Simulation summary

compound	case	theory	remark	result
a P vacancy near the interface of pseudomorphic In0.5Ga0.5As on InP(001)	5.2 Å into the InP from interface 1, at a site bonded to 4 In	HISS	one site in one model; one charge is only metastable; the same calculation in HSE06 missed its lab check	thermodynamic charge transition level ε(+3/+1) referenced to the In₀.₅Ga₀.₅As valence band maximum -0.05 eV; thermodynamic charge transition level ε(+2/+1) referenced to the In₀.₅Ga₀.₅As valence band maximum -0.21 eV; thermodynamic charge transition level ε(+1/0) referenced to the In₀.₅Ga₀.₅As valence band maximum 0.90 eV
C replacing Ga near the interface between an Al₂O₃ overlayer and cation-terminated In₀.₅Ga₀.₅As(001)	2.9 Å into the In0.5Ga0.5As from interface 1, the upper cation-terminated (001) face of In0.5Ga0.5As against Al2O3	HISS	one site in one model; one charge is only metastable; includes a wider rearrangement of the stack; the defect moves or rebonds away from this site; the same calculation in HSE06 missed its lab check	thermodynamic charge transition level ε(+2/+1) referenced to the In₀.₅Ga₀.₅As valence band maximum -0.06 eV; thermodynamic charge transition level ε(+1/0) referenced to the In₀.₅Ga₀.₅As valence band maximum 0.86 eV; thermodynamic charge transition level ε(+1/-1) referenced to the In₀.₅Ga₀.₅As valence band maximum 1.01 eV; thermodynamic charge transition level ε(0/-1) referenced to the In₀.₅Ga₀.₅As valence band maximum 1.15 eV
V_As near the In₀.₅Al₀.₅As/In₀.₅Ga₀.₅As(001) interface, with the In₀.₅Al₀.₅As pseudomorphic	9.5 Å into the In0.5Ga0.5As from interface 2, at a site bonded to 2 Ga + 2 In	TASK	one site in one model; not converged with the cell's size; the same calculation in HSE06 missed its lab check	thermodynamic charge transition level ε(+1/-1) referenced to the In₀.₅Ga₀.₅As valence band maximum 0.69 eV